First-principles data

Task: estimate the PBEsol result for Tl4As3 (R-3m).
Answer: mean density of states in a window of roughly ±0.2 eV centred on E_F 0.545 states/eV per atom

Task: estimate the PBE result for AuCoMoTi (P4mm) (+0.8% biaxial strain in the (001) plane).
Answer: mean density of states in a window of roughly ±0.2 eV centred on E_F 1.044 states/eV per atom, avg. Fermi velocity v_F 2.564 10⁵ m/s, E(ε) − E(0) 1.440 meV atom⁻¹ and mean in-plane stress σ_∥ (positive = tensile) 1.983 GPa

Task: estimate the r2SCAN result for Ti2SiGe (Pmma) (+4.5% biaxial strain in the (100) plane).
Answer: mean density of states in a window of roughly ±0.2 eV centred on E_F 0.334 states/eV per atom

Task: estimate the PBEsol result for Ru2AsS (Pmm2) (on the lattice of Ru2PS).
Answer: mean density of states in a window of roughly ±0.2 eV centred on E_F 0.587 states/eV per atom and avg. Fermi velocity v_F 3.187 10⁵ m/s

Task: estimate the rVV10 result for Cu5FBr4 (I4/mmm).
Answer: mean density of states in a window of roughly ±0.2 eV centred on E_F 0.094 states/eV per atom

Q: What does LDA give for ReZrS2Te2 (P-6m2) (at 1 GPa)?
A: The mean density of states in a window of roughly ±0.2 eV centred on E_F is 0.955 states/eV per atom.

Task: estimate the WC result for V4N (Pm-3m).
Answer: mean density of states in a window of roughly ±0.2 eV centred on E_F 1.240 states/eV per atom

Q: What does PBE+rVV10L give for PdCo3GeSi3 (R3)?
A: The mean density of states in a window of roughly ±0.2 eV centred on E_F is 0.443 states/eV per atom.

Q: What does PBEsol give for Al2Mo3TiC2 (P3m1) (-1% uniaxial strain along [0001]) (remark: doubtful: the k-mesh, or the interpolation on it, may be too coarse)?
A: The mean density of states in a window of roughly ±0.2 eV centred on E_F is 0.359 states/eV per atom.

Task: estimate the PBE+D3(BJ) result for beta-indium(III) selenide.
Answer: mean density of states in a window of roughly ±0.2 eV centred on E_F 0.103 states/eV per atom

Task: estimate the PBEsol result for dihafnium nitride (P42/mnm).
Answer: mean density of states in a window of roughly ±0.2 eV centred on E_F 0.420 states/eV per atom

Task: estimate the PBE result for In2BAs3 (P3m1) (+1% uniaxial strain along [0001]).
Answer: mean density of states in a window of roughly ±0.2 eV centred on E_F 0.068 states/eV per atom

Task: estimate the r2SCAN result for InBC (P-6m2).
Answer: mean density of states in a window of roughly ±0.2 eV centred on E_F 0.226 states/eV per atom and avg. Fermi velocity v_F 7.675 10⁵ m/s

Q: What does r2SCAN give for CoFe7 (Im-3m)?
A: The mean density of states in a window of roughly ±0.2 eV centred on E_F is 0.657 states/eV per atom, the electron spin polarization in an energy window around E_F is -61.86 % and the largest local magnetic moment (spin contribution) is 2.736 Bohr magnetons.

Q: What does PW91 give for rutile tungsten dioxide?
A: The mean density of states in a window of roughly ±0.2 eV centred on E_F is 0.250 states/eV per atom.

Q: What does PBEsol+D3(BJ) give for MgCu2-type Al2Sr (Fd-3m)?
A: The mean density of states in a window of roughly ±0.2 eV centred on E_F is 0.490 states/eV per atom, the arithmetic mean of the Voigt and Reuss shear moduli is 43.91 GPa, the polycrystalline Young's modulus (Hill) is 104.7 GPa, the stiffness matrix element C11 is 111.8 GPa, the stiffness matrix element C12 is 29.16 GPa and the stiffness matrix element C44 is 45.72 GPa.

Task: estimate the PBE result for WMoN2 (Pmm2).
Answer: mean density of states in a window of roughly ±0.2 eV centred on E_F 0.501 states/eV per atom and avg. Fermi velocity v_F 5.531 10⁵ m/s

Task: estimate the PBEsol result for dimanganese phosphide (P-62m).
Answer: mean density of states in a window of roughly ±0.2 eV centred on E_F 0.888 states/eV per atom, electron spin polarization in an energy window around E_F 40.55 % and largest local magnetic moment (spin contribution) 2.542 Bohr magnetons
In experiments on it, the ordered moment is 1.68 μB (hexagonal, for Mn, 4.2 K, Mn II site).

Q: What does PBEsol give for PdCo4Fe5 (P4/m) (-2.4% uniaxial strain along [110], other dimensions held)?
A: The mean density of states in a window of roughly ±0.2 eV centred on E_F is 0.923 states/eV per atom, the electron spin polarization in an energy window around E_F is -68.97 %, the largest local magnetic moment (spin contribution) is 2.710 Bohr magnetons, the E(ε) − E(0) is 5.996 meV atom⁻¹ and the applied uniaxial stress (σ > 0 for tension) is -6.943 GPa.

Task: estimate the PBE+D3(BJ) result for SnZrHfTe6 (P3m1).
Answer: mean density of states in a window of roughly ±0.2 eV centred on E_F 0.341 states/eV per atom

Task: estimate the WC result for NiAs-type chromium antimonide (-1% uniaxial strain along [11-20]).
Answer: mean density of states in a window of roughly ±0.2 eV centred on E_F 0.574 states/eV per atom, avg. Fermi velocity v_F 4.594 10⁵ m/s, electron spin polarization in an energy window around E_F 31.34 % and largest local magnetic moment (spin contribution) 2.821 Bohr magnetons
Experimentally, unstrained CrSb (B8_1 (NiAs type), P63/mmc) has an ordered moment of 2.7 μB (for Cr, given as 2S, below Neel point, neutron diffraction).

Q: What does GFN1-xTB (tight binding) give for Si3CGe2 (P3m1) (-4.5% biaxial strain in the (0001) plane, other dimensions held)?
A: The mean density of states in a window of roughly ±0.2 eV centred on E_F is 0.168 states/eV per atom, the E(ε) − E(0) is 51.38 meV atom⁻¹ and the mean in-plane stress σ_∥ (positive = tensile) is -10.62 GPa.

Task: estimate the PBEsol result for Ti3Nb2N5 (Immm) (-1% biaxial strain in the (001) plane).
Answer: mean density of states in a window of roughly ±0.2 eV centred on E_F 0.429 states/eV per atom and mean in-plane stress σ_∥ (positive = tensile) -5.709 GPa

Task: estimate the PBE result for MoWC (I-4m2).
Answer: mean density of states in a window of roughly ±0.2 eV centred on E_F 0.414 states/eV per atom

Task: estimate the PBEsol result for VTiNb2Si4 (Pmm2).
Answer: mean density of states in a window of roughly ±0.2 eV centred on E_F 0.489 states/eV per atom

Q: What does r²SCAN+SOC give for simple cubic tin (remark: doubtful)?
A: The mean density of states in a window of roughly ±0.2 eV centred on E_F is 0.514 states/eV per atom.

Q: What does PBE give for MnFe2Co (Pmmm) (-2.25% uniaxial strain along [100])?
A: The mean density of states in a window of roughly ±0.2 eV centred on E_F is 0.939 states/eV per atom, the avg. Fermi velocity v_F is 2.624 10⁵ m/s, the electron spin polarization in an energy window around E_F is 53.96 %, the largest local magnetic moment (spin contribution) is 2.497 Bohr magnetons, the E(ε) − E(0) is 3.016 meV atom⁻¹ and the applied uniaxial stress (σ > 0 for tension) is -4.092 GPa.

Task: estimate the PBE result for In4CuAg (I422).
Answer: mean density of states in a window of roughly ±0.2 eV centred on E_F 0.415 states/eV per atom

Task: estimate the PBEsol result for AlPtMo6 (Pm-3) (+1.5% uniaxial strain along [111]).
Answer: mean density of states in a window of roughly ±0.2 eV centred on E_F 0.532 states/eV per atom, E(ε) − E(0) 2.649 meV atom⁻¹ and applied uniaxial stress (σ > 0 for tension) 3.910 GPa

Q: What does rSCAN give for PbGe (P63mc) (on the lattice of SnGe)?
A: The mean density of states in a window of roughly ±0.2 eV centred on E_F is 0.072 states/eV per atom.

Task: estimate the WC result for HfZrTiN3 (P3m1) (+1% biaxial strain in the (0001) plane).
Answer: mean density of states in a window of roughly ±0.2 eV centred on E_F 0.343 states/eV per atom

Task: estimate the optB88-vdW result for a freestanding sheet of vanadium diselenide (+1% uniaxial strain along a shortest lattice vector) (remark: not the ground state; doubtful).
Answer: mean density of states in a window of roughly ±0.2 eV centred on E_F 0.631 states/eV per atom, electron spin polarization in an energy window around E_F -14.57 % and largest local magnetic moment (spin contribution) 0.437 Bohr magnetons